Computed values

Al<sub>4</sub>Au<sub>3</sub>La<sub>2</sub>Ge (space group No. 115) was studied in r2SCAN-L, where its DOS near E<sub>F</sub> (about ±0.2 eV) equals 0.389 states/eV per atom.